First-principles data

| Crystal | Space group | Case | Functional | Density of states within about 0.4 eV of the Fermi energy [states/eV per atom] |
|---|---|---|---|---|
| ZrCuSiAs | P4/nmm | neutral vacancy on the As sublattice, 32-atom simulation cell | PBE | 0.236 |